Calculated properties

the reaction SiICH3* → CH3* + SiI* on Si-terminated C54-TiSi2(111) / optB88-vdW//rev-vdW-DF2 (remark: the same calculation in rev-vdW-DF2 missed its lab check) / E_a from the adsorbed reactant: 1.33 eV
reaction H2* → 2 H* on Ru(0001) precovered with 1.3 PhEt per nm², 1.59 nm² cell, PhEt: ethylbenzene / rev-vdW-DF2 (remark: this method missed its lab check on clean surfaces' barriers) / E_a from the adsorbed reactant: 0.07 eV / activation energy of the reverse reaction from the separately adsorbed products: 0.76 eV / transition-state energy referenced to the vapor-phase reactant: -0.42 eV
MoCl₂* → MoCl* + Cl* on Mo(110) / optB88-vdW//rev-vdW-DF2 (remark: the same calculation in rev-vdW-DF2 missed its lab check) / E_a from the adsorbed reactant: 0.40 eV
the reaction CCN* → C2* + N* on Ir(211) / optB88-vdW//rev-vdW-DF2 (remark: the same calculation in rev-vdW-DF2 missed its lab check) / E_a from the adsorbed reactant: 1.58 eV
C-Si bond scission in adsorbed SiC to give C* + Si* on Al/Rh-terminated RhAl(110) / RPBE//rev-vdW-DF2 (remark: the saddle has no imaginary mode on a rigid slab) / E_a from the adsorbed reactant: 0.91 eV
SiH₂N(CH₃)₂* → SiHN(CH₃)₂* + H* on the Si-terminated tetragonal MoSi₂(112) surface / rev-vdW-DF2 (remark: this method missed its lab check) / E_a from the adsorbed reactant: 0.70 eV
NiSi(010) surface step PH₂(ad) → PH(ad) + H(ad) (Ni/Si-terminated, cell edges b < a < c) / r2SCAN+rVV10//rev-vdW-DF2 (remark: the same calculation in rev-vdW-DF2 missed its lab check) / E_a from the adsorbed reactant: 0.08 eV
reaction Ni(iPr-dad)* → Ni(CH3CH(CH3)NCHCHNC(CH3)CH3)* + H* on Al/Ni-terminated NiAl(110), iPr-dad: 1,4-diisopropyl-1,4-diazabutadiene / RPBE//rev-vdW-DF2 / E_a from the adsorbed reactant: 1.58 eV
dissociation of adsorbed N₂H₄ into 2 adsorbed NH₂ on Rh(111) at a Cl precoverage of 4.0 nm⁻², 1.01 nm² cell / r2SCAN+rVV10//rev-vdW-DF2 (remark: the same calculation in rev-vdW-DF2 missed its lab check on clean surfaces' barriers; the slab's lower magnetic state isn't used) / E_a from the adsorbed reactant: 0.60 eV / activation energy of the reverse reaction from the separately adsorbed products: 1.71 eV / difference in gas-referenced transition-state energy between the covered and clean surfaces (covered − clean): -0.01 eV
the reaction SiHOC(CH3)(CHC(CH3)(O))* → SiOC(CH3)(CHC(CH3)(O))* + H* on Si-terminated PtSi(011) (axes b < a < c) / optB88-vdW//rev-vdW-DF2 (remark: the same calculation in rev-vdW-DF2 missed its lab check) / E_a from the adsorbed reactant: 0.62 eV
the reaction COOH* → CO2* + H* on Co(0001) / optB88-vdW//rev-vdW-DF2 (remark: the same calculation in rev-vdW-DF2 missed its lab check) / E_a from the adsorbed reactant: 1.02 eV
SiBr₂Cl_ads → SiBrCl_ads + Br_ads on silicon-terminated TaSi₂(101̄2) / optB88-vdW//rev-vdW-DF2 (remark: the same calculation in rev-vdW-DF2 missed its lab check) / E_a from the adsorbed reactant: 0.17 eV
surface reaction Ru(CO)₄_ads → Ru(CO)₃_ads + CO_ads on RuAl(100), Al termination / rev-vdW-DF2 (remark: this method missed its lab check; it probably has a faster way to split) / E_a from the adsorbed reactant: 0.03 eV / transition-state energy referenced to the vapor-phase reactant: -3.05 eV
SiCl₃N(C(CH₃)(NCH₃))(CH₃)_ad → Me-amd_ad + SiCl₃_ad at the (100) surface of Ni₂Si (δ phase, Ni-terminated, b < a < c), Me-amd: N,N'-dimethylacetamidinate / optB88-vdW//rev-vdW-DF2 (remark: the same calculation in rev-vdW-DF2 missed its lab check; a lower, chelated state may have been missed; DFT didn't follow the whole path; further bonds break past the saddle) / E_a from the adsorbed reactant: 0.44 eV
the reaction SiH3SiH* → SiH3* + SiH* on Ru/Si-terminated CsCl-type RuSi(110) / r2SCAN+rVV10//rev-vdW-DF2 (remark: the same calculation in rev-vdW-DF2 missed its lab check; a bond is so stretched that an adsorbate may be little more than its pieces) / E_a from the adsorbed reactant: 0.68 eV